r²SCAN+D3(BJ) predicts that ordered ReSe0.5Te1.5 in P2_1/m has a mean distance between the rhenium site and the 8 closest atoms of 2.718 Å.